Computed values

Compound, System, Functional, Remark, Initial-state chemical shift of the In 1s binding energy from its mean in the defect-free film [eV], "ΔE_B(In 1s, initial state) with respect to the same site in the defect-free cell [eV]"
amorphous In2O3, "In atom (bonded to 5 O; 2.51 Å from the defect) at interstitial H (charge +1; as a hydroxyl; nearest metals In at 2.5 Å, In at 2.5 Å, In at 2.7 Å, In at 2.8 Å and In at 2.9 Å)", r2SCAN, "not checked against measurements; a learned potential made the glass; without the cell's charged background, about 0.2 eV higher per unit of positive charge; with the core hole its sign may differ", -0.07, 0.17
amorphous InGaZnO4 quenched at 3 K/ps, "In atom (bonded to 5 O; 3.82 Å from the defect) at an O vacancy (charge 0; the missing O was bonded to 1 In, 1 Ga and 2 Zn; nearest metals Ga at 1.5 Å, Zn at 1.5 Å, In at 2.2 Å, Zn at 2.5 Å and Zn at 3.6 Å)", r2SCAN, not checked against measurements; a learned potential made the glass; with the core hole its sign may differ, 0.14, 0.01
a-In–Ga–Zn–O with cation ratio In:Ga:Zn = 10:1:1, "In atom (bonded to 4 O and 1 H; to 5 O without the defect; 1.99 Å from the defect) at an O vacancy holding one H (charge +1; as H on metal; the missing O was bonded to 3 In and 1 Zn; nearest metals In at 2.1 Å, In at 2.2 Å, Zn at 2.4 Å, In at 2.8 Å and In at 3.4 Å)", r2SCAN, "not checked against measurements; a learned potential made the glass; without the cell's charged background, about 0.2 eV higher per unit of positive charge; with the core hole its sign may differ", 0.32, 0.40
amorphous In-Ga-O with In:Ga = 3:1, "In atom (bonded to 5 O; to 6 O without the defect; 2.53 Å from the defect) at an O vacancy (charge 0; the missing O was bonded to 3 In and 1 Ga; nearest metals In at 1.9 Å, In at 2.2 Å, In at 2.5 Å, Ga at 3.1 Å and Ga at 3.5 Å)", r2SCAN, not checked against measurements; a learned potential made the glass; it may ionize in a larger cell; includes a lasting rearrangement of the glass; with the core hole its sign may differ, 0.30, 0.24
a-In–Ga–Zn–O with cation ratio In:Ga:Zn = 1:3:2, "In atom (bonded to 5 O; 2.22 Å from the defect) at an O vacancy (charge +2; the missing O was bonded to 2 In and 2 Zn; nearest metals In at 2.0 Å, In at 2.2 Å, Zn at 2.7 Å, Zn at 3.2 Å and Zn at 3.7 Å)", r2SCAN, "not checked against measurements; a learned potential made the glass; without the cell's charged background, about 0.2 eV higher per unit of positive charge; with the core hole its sign may differ", 0.56, 0.20
a-In–Ga–Zn–O with cation ratio In:Ga:Zn = 2:1:1, "In atom (bonded to 5 O; 2.65 Å from the defect) at an O vacancy holding one H (charge +1; as H on metal; the missing O was bonded to 3 In and 1 Zn; nearest metals Zn at 1.9 Å, In at 2.1 Å, In at 2.5 Å, In at 2.6 Å and Zn at 3.5 Å)", r2SCAN, "not checked against measurements; a learned potential made the glass; without the cell's charged background, about 0.2 eV higher per unit of positive charge; with the core hole its sign may differ", 0.34, 0.29
a-In–Ga–Zn–O with cation ratio In:Ga:Zn = 5:1:3, "In atom (bonded to 4 O; 3.60 Å from the defect) at an O vacancy (charge 0; the missing O was bonded to 1 Ga and 2 Zn; nearest metals Ga at 1.6 Å, Zn at 1.7 Å, Zn at 1.7 Å, Zn at 3.0 Å and Zn at 3.2 Å)", r2SCAN, not checked against measurements; a learned potential made the glass; with the core hole its sign may differ, 0.35, 0.04
amorphous In-Ga-Zn oxide (In:Ga:Zn = 5:1:6), "In atom (neighbours O at 2.11, 2.13, 2.15 and 2.25 Å; H at 1.85 Å; nearest metal Ga at 3.20 Å; 1.65 Å from the defect) at an O vacancy holding one H (charge -1; as H on metal; the missing O was bonded to 4 In; nearest metals In at 1.7 Å, In at 2.2 Å, In at 2.3 Å, In at 2.6 Å and In at 3.7 Å)", r2SCAN, "not checked against measurements; a learned potential made the glass; it may ionize in a larger cell; metals trap two of the electrons, and in HSE06 such forms are almost never as stable as charge +1; without the cell's charged background, about 0.2 eV higher per unit of positive charge; with the core hole its sign may differ", 0.35, 0.33